Calculated properties

(11-20) Hf4C2AsSe surface (space group P-6m2), 5.1 Å thin film by v2-sregTM → electronic density of states near the Fermi level (within about 0.2 eV) 0.617 states/eV per atom
Fe8Co7Ni (space group Fmmm), Ir dopant on a Co site (IrCo) (site 1 of 4), on 1 of 14 sublattice sites by DFT-PBEsol → electronic density of states near the Fermi level (within about 0.4 eV) 0.954 states/eV per atom, spin polarization near E_F -63.37 %, net spin magnetization integrated over the cell 68.47 μB, max. atomic spin moment m_s 2.767 μB
Nb5Se4 (space group I4/m), Hf dopant on a Nb site (HfNb) (12-fold site), on 1 of 15 sublattice sites by DFT-HSE06 → substitution energy E_sub 0.0 eV
(100) SrAuCuGe2 surface (space group I-4m2), 4.3 Å thin film by HSEsol (remark: doubtful: it includes the strain energy of another functional's geometry) → surface energy 1.0 J/m^2
Fe3Co4NiB4 (space group Cmm2), neutral Ni-on-Co antisite defect (NiCo) (next to 4 B, 3 Co, 5 Fe and 3 Ni), 36 atoms per supercell by TM → electronic density of states near the Fermi level (within about 0.4 eV) 0.732 states/eV per atom, spin polarization near E_F -40.19 %, net spin magnetization integrated over the cell 32.94 μB, max. atomic spin moment m_s 2.241 μB
Nb8As3P5 (space group Cmm2), neutral As monovacancy (VAs) (site 1 of 2), 32 atoms per supercell by r2SCAN+SOC → electronic density of states near the Fermi level (within about 0.4 eV) 0.344 states/eV per atom
(11-20) CaAlAsO surface (space group P63mc), 3.9 Å thin film by DFT (LDA) (remark: doubtful: it includes the strain energy of another functional's geometry) → surface energy 0.9 J/m^2
(100) TaRuRhGa surface (space group I-4m2), 6.2 Å thin film by DFT-r2SCAN → average nearest-neighbor distance 2.635 Å, height difference between the highest and lowest nuclei in the film 4.425 Å, minimum interatomic distance 2.613 Å